Simulation summary

DFT (PBEsol) gives NiHf₂P [P2₁/m, #11] (structure optimized with r2SCAN, axes chosen so that c > a > b) a mean Fermi velocity of 3.64 ×10⁵ m/s.
ωB97M-V//ωB97X-D3(BJ) gives gaseous SiHI2 a ground-state spin multiplicity of 2.
r2SCAN+rVV10 gives Ru 2-atom cluster supported on TiN(111) with a complete O layer occupying the next layer of N sites (remark: an idealized termination; this method missed its lab check; reactions weren't searched for, so a lower one may exist) an energy of a form that breaks surface bonds, relative to the lowest intact form of -1.09 eV.
DD-RSH-CAM predicts that substitutional tin on the aluminum site in AlN (remark: this method missed its lab check) has a highest stable charge of 1 e and a lowest stable charge of -1 e.
binary-encounter-Bethe (BEB) theory on Hartree-Fock orbitals with an ωB97M-V threshold gives gaseous MoMe(CO) (name: carbonyl(methyl)molybdenum) (remark: not checked against measurements; Hartree-Fock's electronic state may differ from DFT's) a total electron-impact ionization cross section at 50 eV of 10.9 Å², a total electron-impact ionization cross section at 70 eV of 11.4 Å², a total electron-impact ionization cross section at 100 eV of 11.1 Å², a total electron-impact ionization cross section at 200 eV of 8.89 Å², a total electron-impact ionization cross section at 500 eV of 5.27 Å² and a total electron-impact ionization cross section at 1000 eV of 3.22 Å².
transition-state theory on optB88-vdW//r2SCAN+rVV10 gives the reaction C4H9S* + NH3 → BuSH + NH2* at a full inhibitor layer of butanethiol (bound by BuSH → C4H9S* + ½ H2; 6.1 per nm²) on clean Cu(111) (1.48 nm² supercell, gas pressure 10 Pa) (remark: r2SCAN+rVV10 missed its lab check on layers' densities and losses; a higher saddle may lie on the way) a log10 of the reverse rate constant in s⁻¹ (250 °C) of 12.7 and a log10 of the reaction probability per collision (250 °C) of -20.5.
DD-r2SCAN + one-dimensional multiphonon theory with HSE06 coupling predicts that an indium vacancy defect in c-In₂O₃ (In site type: 6 × O at mean 2.19 Å, spin polarization 2 μB at q = +1 and 1 μB at q = 0) (remark: the same atoms are lower as another defect; the host also self-traps holes; from an extrapolated curve; such values missed their lab check badly, and real capture can be far faster) has a direct multiphonon capture cross-section at 300 K (hole capture at charge 0) of 1.3e-15 cm².
PBEsol ΔSCF on r2SCAN+rVV10 geometries predicts that an N atom (in C7H14HfN3; bonded to 2 H, N and Hf; donating an H bond to N) of the adsorbed product of the step N-Hf(C5H5)(NMe2)2* + N2H4 → N-Hf(C5H5)(NMe2)(NHNH2)* + HNMe2 (earlier: HfCp(NMe2)3 binds at N-H and loses NMe2 as HNMe2) on β-Si3N4(0001) with 6.0 NH2 and 6.0 NH per nm² (coverage 0.67 per nm²) (remark: its lab check passed, but had no case like this; the product may have lower forms) has a core-level N 1s binding energy (from the vacuum level of the adsorbate-free surface, calibrated to one measured line) of 404.65 eV and a core-level N 1s binding-energy shift (relative to the substrate's own line) of 4.10 eV.
PBEsol on HSE06 geometries predicts that gold on a lattice site in Si (charge +1, spin 1, about Cs symmetry, nucleus: Si with 4 Si at 2.35 to 2.36 Å, 5.94 Å from the atom with the most spin, mean of 2 alike) (remark: the ground state is unsure) has a net spin on the atom (in its Voronoi cell) of 0.032 electrons.
HSE06 hybrid DFT gives O vacancy in amorphous HfO₂ stack with TiN(111) electrodes and 5.2 extra O per nm² (within the amorphous HfO₂ layer, d = 5.5 Å from the electrode's outermost plane, interface 1, 4 Hf neighbours, 8.6×10¹³ cm^-2) (remark: one site in one model; includes a false magnetism of the electrode) a number of Bader electrons that the electrode gains from the defect of 0.15 and a shortest distance across the vacancy, Hf-Hf of 3.08 Å.
LC-ωPBE-D3(BJ)/SMD//B3LYP-D4 gives the reaction in which peroxyacetic acid oxidizes the Si–Ge bond of Si(OSiH₃)₂(GeH₃)-GeH₃, a molecular model of SiGe underneath its native oxide, in water (stepwise oxidation mechanism, 3 additional explicit waters, etchant concentration 1 mol/L) (remark: this method missed its lab check) a Gibbs energy of the reactant complex relative to the separated reactants (25 °C) of 23.5 kJ/mol, a Gibbs energy of the intermediate relative to the separated reactants (adduct, 25 °C) of 64.1 kJ/mol, a Gibbs energy of the second transition state relative to the separated reactants (Ge-O forms, Si-Ge breaks, O-O breaks and 2 H transfers, 25 °C) of 94.4 kJ/mol and a Gibbs energy of the product complex relative to the separated reactants (25 °C) of -449.9 kJ/mol.
ωB97M-V/C-PCM//B3LYP-D4 gives the aqueous cleavage of the Si-Ge bond of SiHF2-GeH3 (a cluster model of SiGe) by water (3 further explicit waters, in pure water, associative path) (remark: this method missed its lab check; the change with temperature is unreliable; ωB97M-V's barriers for Ge and SiGe are far above those from measured etch rates) a log10 of the Eyring rate per bond in s⁻¹ (80 °C, in pure water) of 1.1 and a log10 of the Eyring rate per bond in s⁻¹ (160 °C, in pure water) of 2.0.
rev-vdW-DF2//r2SCAN+rVV10 gives the reaction WF5* → WF4* + F* (further dissociation; following WF6 → WF5* + F*; the grafted W is bonded to three Ir of the surface) on clean Ir(111) (1.02 nm² simulation cell) (remark: not checked against measurements) a reaction energy of 0.08 eV.
r2SCAN with semicore states predicts that a Zn atom (bonded to 4 O at 1.91 to 2.14 Å) in a-In-Zn-O (cation ratio In:Zn = 1:5) (quenched structure 1, no defects) (remark: such values missed their lab check; a learned potential made the glass) has a quadrupole coupling C_Q of ⁶⁷Zn of 23.8 MHz.
RPBE//r2SCAN+rVV10 gives the reaction BuPO3H2 → PC4H11O2* + O* (BuPO3H2 = butylphosphonic acid) on bare Mo(110) (1.12 nm² cell) (remark: r2SCAN+rVV10 missed its lab check on barriers) an activation barrier (from the adsorbed state) of 0.73 eV and a transition-state energy (relative to the separated reactants) of 0.41 eV.
RPBE + Boltzmann transport with electron-phonon scattering gives Ga₂RuLi [Fm-3m, #225] (remark: the same calculation in r2SCAN missed its lab check on Hall coefficients for a constant mean free path) an ordinary weak-field Hall coefficient at 295 K (negative if electron-like) of 0.310 ×10⁻¹⁰ m³/C and a phonon-limited Hall mobility at 295 K of 1.5 cm²/(V s).
r2SCAN with HSE06 band edges predicts that P on Zr's site in HfZrO4 [Cmmm] (remark: the host's gap may be too narrow; this method missed its lab check) has a transition level above valence band (+1/-1) of 3.48 eV and a transition level below conduction band (+1/-1) of 1.82 eV.
ωB97M-V//ωB97X-D3(BJ) gives the gas-phase dissociation MoCl(OEt)⁻ → MoCl⁻ + OEt (remark: not checked against measurements; a ground state's spin is unsure; a structure keeps a stray imaginary mode) a dissociation energy at 0 K of 3.79 eV.
r2SCAN meta-GGA predicts that B on Ge's site at the perfect screw dislocation in Ge [Fd-3m, #227] (Burgers vector 1/2⟨110⟩, line along ⟨110⟩, core structure: glide set, reconstructed with a double period, one defect per 16.1 Å of line) has a distance from B to its nearest atom (at the core, charge -1) of 2.1 Å, a Löwdin charge of B (at the core, charge -1) of -0.58 e, a distance of its best site from the core's centre (charge -1) of 4.3 Å and an excess Voronoi volume of its best site in the clean core (charge -1) of -3.3 %.
r2SCAN-D4//ωB97X-D3(BJ) predicts that the gas-phase dissociative ionization e⁻ + SiF(OMe)3 → Si(OMe)3 + F⁺ + 2 e⁻ (remark: not checked against measurements) has a thermochemical threshold energy at 0 K of 24.40 eV.
CCSD(T)//PBE0-D3(BJ) predicts that the gas-phase reaction SnCl3(OtBu) → SnCl3(OH) + Me2C=CH2 (remark: not checked against measurements) has a reaction enthalpy at 298 K of 68.3 kJ/mol.
LAK ΔSCF on r2SCAN geometries predicts that a Zn atom (neighbours O at 1.94, 2.01 and 2.13 Å; H at 1.66 Å; nearest metal In at 3.02 Å; 1.48 Å from the defect) at an O vacancy holding one H (charge -1; as H on metal; the missing O was bonded to 1 In, 1 Ga and 1 Zn; nearest metals Zn at 1.5 Å, Ga at 2.0 Å, In at 2.8 Å, In at 3.2 Å and Ga at 3.3 Å) in amorphous InGaZnO4 (cooled at 270 K/ps) (remark: not checked against measurements; a learned potential made the glass; it may ionize in a larger cell; metals trap two of the electrons, and in HSE06 such forms are almost never as stable as charge +1; without the cell's charged background, about 0.2 eV higher per unit of positive charge) has a core-level Zn 2p binding-energy shift (relative to its element's mean in the defect-free film) of 0.15 eV.
LAK on r2SCAN geometries gives an O atom (bonded to 3 Ga; 2.93 Å from the defect) at an O vacancy holding two H (charge +2; as one H on metal and a hydroxyl; the missing O was bonded to 3 Ga; nearest metals Ga at 1.8 Å, Ga at 1.9 Å, Ga at 2.4 Å, Ga at 3.1 Å and Ga at 3.5 Å) in Ga₂O₃ in the amorphous phase (remark: such values missed their lab check; a learned potential made the glass) a quadrupole coupling C_Q of ¹⁷O of 4.90 MHz.
rev-vdW-DF2 predicts that the band of the rock of CH3 bonded to Si (the highest in wavenumber of 3 such; 3 modes per cell) at the reacting site after the step O-H* + SiMe3(NMe2) → O-SiMe3* + HNMe2 on hydroxylated wurtzite ZnO(0001) surface at a bridging OH coverage of 5.6 nm⁻² (slab model with a cell area of 1.1 nm²) (remark: such values missed their lab check in r2SCAN+rVV10; the slab has an unscreened polarization field; the product may have lower forms) has a harmonic wavenumber (intensity-weighted mean) of 817 cm-1.